First-principles data

| Compound | Symmetry | Case | Theory | Remark | Surface energy γ [J m⁻²] |
|---|---|---|---|---|---|
| orthorhombic NbPdSi (101) | Pnma | - | r2SCAN meta-GGA | - | 2.35 |
| orthorhombic Sr2Cu3Ge5 (130) | Ibam | - | r2SCAN meta-GGA | - | 0.83 |
| Ru4Ir3 | P63/m | (10-10) surface | r2SCAN meta-GGA | - | 3.37 |
| orthorhombic Mg2Al2O5 (110) | Ima2 | - | r2SCAN meta-GGA | perhaps lowered by a distortion | 1.65 |
| orthorhombic BaMg2F6 (010) | Pnma | - | r2SCAN meta-GGA | - | 0.64 |
| orthorhombic GdFe2GeC (111) | Cmcm | - | r2SCAN meta-GGA | - | 1.84 |
| monoclinic La11LuY12O24(O2)12 (100) | Cm | - | r2SCAN meta-GGA | - | 0.95 |
| Ca4Al6O12Te | I-43m | (310) surface | r2SCAN meta-GGA | perhaps lowered by a distortion | 1.43 |